Compound & Symmetry & System & Functional & Remark & Result \\
\hline
tetragonal MgLaPdSi2(100) surface & I-4m2 & t_film = 6.3 Å & r²SCAN+D3(BJ)-ATM+SOC & doubtful: it includes the strain energy of another functional's geometry & γ_surf 1.66 J m⁻² \\
hexagonal LaYNi4Ga2 & P-6m2 & - & r²SCAN & - & mean density of states in a window of roughly ±0.4 eV centred on EF 0.619 states/eV per atom \\
TiCuSb & I4/mmm & - & SG4 & doubtful: it includes the strain energy of another functional's geometry & heat of formation -0.31 eV per atom \\
rhombohedral KNa2YBr6 & R3 & - & PET-MAD-S 1.6 (machine-learned potential) & - & cell volume per atom 33.3 Å³/atom \\
tetragonal Zr2N & I41/amd & O substituting for N (ON), 1-in-10 replacement & HSE06 & doubtful: it includes the strain energy of another functional's geometry & substitution energy E_sub -1.43 eV \\
trigonal La2YO3 & P-3m1 & - & PBEsol & - & mean density of states in a window of roughly ±0.4 eV centred on EF 0.414 states/eV per atom \\
monoclinic ordered CdS0.2Te0.2Se0.6 & Cm & - & r²SCAN & doubtful: the cell and its end members may not have kept one structure & excess enthalpy over a mechanical mixture of I4/m Cd5SSe4 and I4/m Cd5STe4 12.91 meV per atom \\
tetragonal CeCu2Si2(100) surface & I4/mmm & t_film = 8.1 Å & PBEsol & - & mean density of states in a window of roughly ±0.2 eV centred on EF 2.374 states/eV per atom \\
NbRh & P4/mmm & Ta substituting for Nb, 1 in 16 & mBEEF & - & mean density of states in a window of roughly ±0.4 eV centred on EF 0.833 states/eV per atom \\
tetragonal FeNi2 & I4/mmm & - & PBEsol & - & cell volume per atom 10.6 Å³/atom \\
tetragonal CoAl2 & P4/mmm & - & BEEF-vdW & - & mean density of states in a window of roughly ±0.4 eV centred on EF 0.450 states/eV per atom \\
rhombohedral Pd4Ga3Ge & R3 & Pb substituting for Ga (PbGa), 1-in-12 replacement & r²SCAN+SOC & - & mean density of states in a window of roughly ±0.4 eV centred on EF 0.254 states/eV per atom \\
ScTa2Ru & Immm & (010) surface, 4.5 Å film & HISS & - & mean density of states in a window of roughly ±0.2 eV centred on EF 0.830 states/eV per atom \\
MgZn3SSe3 & P3m1 & (11-20) surface, 9.9 Å film & LDA & - & electron affinity 4.06 eV \\
rhombohedral ZnMoF6(11-20) surface & R-3 & t_film = 5.2 Å & HSE12s & - & magnetic moment 0.25 Bohr magnetons per atom \\
tetragonal NbNi2Al(110) surface & P4/mmm & t_film = 5.9 Å & optB88-vdW & - & work function φ 4.21 eV \\
InGa3Te3S & P3m1 & neutral In-on-S antisite, 32-atom cell & rVV10 & doubtful & M_tot per cell 0.333 μB; largest local magnetic moment (spin contribution) 0.046 μB \\
tetragonal ordered Hf0.5Zr0.5O2 & I41/a & neutral H interstitial defect (H_i), 24-atom supercell & PBEsol & - & maximum change in position of a host atom 0.502 angstrom \\
TaTi3V6W2 & R3m & - & vdW-DF2 & doubtful: it includes the strain energy of another functional's geometry & heat of formation 0.03 eV per atom \\
hexagonal U3Ru2RhSn3 & P-6 & - & LDA & - & mean density of states in a window of roughly ±0.4 eV centred on EF 2.014 states/eV per atom; spin polarization near the Fermi level 62.83 %; largest local magnetic moment (spin contribution) 1.544 μB \\
monoclinic RbAg2PS2Se2 & C2 & - & mTASK & - & calculated widest gap in the density of states around EF 2.195 eV; calculated highest occupied to lowest unoccupied eigenvalue gap 2.195 eV \\
tetragonal InAl2NP2(100) surface & I-4m2 & t_film = 5.6 Å & HISS & - & calculated VBM–CBM gap 0.92 eV \\
tetragonal Nb2Pd & P4/nmm & Cu substituting for Pd (CuPd), 1-in-8 replacement & HSE12s & - & mean density of states in a window of roughly ±0.4 eV centred on EF 0.682 states/eV per atom \\
monoclinic La6Te3SeS2(010) surface & C2/m & t_film = 6.4 Å & vdW-DF & - & work function φ 2.47 eV \\
monoclinic Ir4PbGe3 & Pm & - & PET-OMAD-S (machine-learned potential) & - & arithmetic mean of the Voigt and Reuss shear moduli 47.66 GPa; VRH-averaged elastic modulus E 129.4 GPa; highest Γ-point phonon frequency of the simulation cell 262.1 1/cm; Poisson's ratio (Hill) 0.357; polycrystalline longitudinal elastic wave velocity vl 3.806 km/s; isotropic aggregate VS 1.794 km/s \\
monoclinic TiTaO4 & P2/c & - & r²SCAN+rVV10 & - & cell volume per atom 11.1 Å³/atom \\
orthorhombic sodium ozonide(010) surface & Imm2 & t_film = 10.8 Å & HSE03 & - & mean density of states in a window of roughly ±0.2 eV centred on EF 0.261 states/eV per atom \\
orthorhombic TiRhSi & Pnma & - & PET-OMat-S (machine-learned potential) & - & heat of formation -0.99 eV per atom \\
rhombohedral Ca3Y3AgS8 & R-3m & neutral vacant S site (VS) (5-fold site), relative to the pure elements, supercell of 30 atoms & PBEsol & - & defect formation enthalpy ΔHf 3.22 eV \\
Pb5S2SeTe2 & Imm2 & (010) surface, 6.2 Å film & HSE06 & - & calculated VBM–CBM gap 1.81 eV \\
tetragonal YPt2Cu & I4/mmm & - & MACE-MPA-0 (machine-learned potential) & - & cell volume per atom 17.3 Å³/atom \\
tetragonal MnFeCoPd(110) surface & P4mm & t_film = 7.7 Å & HSE06 & - & work function φ 4.34 eV \\